When a free-standing 2D crystal of HfSSe (+0.5% in-plane biaxial strain) is calculated with DFT (PBEsol) (remark: doubtful), the electron affinity is 5.01 eV. When a free-standing 2D crystal of NiClI is calculated with vdW-DF2 (remark: doubtful), the electron affinity is 6.17 eV. We ran DFT (PBEsol) on a free-standing 2D crystal of HfS2 (+1% uniaxial strain along the shortest lattice vector) and found that its electron affinity is 5.17 eV. When a free-standing 2D crystal of GeS is calculated with DFT (PBEsol), the electron affinity is 3.31 eV. When a free-standing 2D crystal of Hf3S5Se (+1.5% in-plane biaxial strain) is calculated with RPBE, the electron affinity is 4.89 eV. When a free-standing 2D crystal of CaHBr is calculated with DFT (PBEsol), the electron affinity is 2.69 eV. When a free-standing 2D crystal of SnGeRhVTe6 (+1.2% in-plane biaxial strain) is calculated with PBEsol+U (remark: doubtful), the electron affinity is 4.40 eV. When a free-standing 2D crystal of WMoSeTe3 is calculated with DFT-LDA (remark: doubtful), the electron affinity is 4.08 eV. When a free-standing 2D crystal of ZrMoS4 (+2.4% in-plane biaxial strain) is calculated with optB88-vdW, the electron affinity is 6.27 eV. We ran DFT (PBEsol) on a sheet of Bi2Te3 (-0.5% biaxial strain in its plane) and found that its electron affinity is 4.38 eV. When a free-standing 2D crystal of Bi2As2SeTe5 is calculated with DFT (PBEsol) (remark: doubtful), the electron affinity is 4.36 eV. We ran PBE0@PBE on a sheet of AlN and found that its electron affinity is 1.83 eV. We ran DFT (PBE) on a free-standing 2D crystal of SnGe3S2Se2 (remark: doubtful) and found that its electron affinity is 3.42 eV. When a free-standing 2D crystal of HfZrS4 (-3% in-plane biaxial strain) is calculated with r2SCAN meta-GGA, the electron affinity is 5.32 eV. When a free-standing 2D crystal of Sn3S2Se4 is calculated with HSE06 hybrid DFT (remark: doubtful), the electron affinity is 5.19 eV. When a free-standing 2D crystal of Sc2Ge2S5 is calculated with LAK, the electron affinity is 4.78 eV. When a free-standing 2D crystal of GaTe (+0.8% in-plane biaxial strain) is calculated with DFT-LDA, the electron affinity is 3.99 eV. We ran DFT (PBE) on a sheet of GeSb2STe3 (remark: doubtful) and found that its electron affinity is 5.06 eV. When a free-standing 2D crystal of WMoS2Se2 is calculated with SCAN, the electron affinity is 4.13 eV. When a free-standing 2D crystal of CdZn3O4 is calculated with DFT (PBEsol) (remark: doubtful), the electron affinity is 4.35 eV. We ran HSE06 hybrid DFT on a free-standing 2D crystal of ZrSnS4 and found that its electron affinity is 6.09 eV. We ran PBE+D4 on a free-standing 2D crystal of Sb2Te3 (+2% in-plane biaxial strain) and found that its electron affinity is 4.46 eV. We ran HSE06 hybrid DFT on a free-standing 2D crystal of PbO (in-plane uniaxial ε = +6%, ⊥ shortest lattice translation) and found that its electron affinity is 1.73 eV. When a free-standing 2D crystal of Sc2SSeTe is calculated with HSE06 hybrid DFT (remark: doubtful), the electron affinity is 4.23 eV.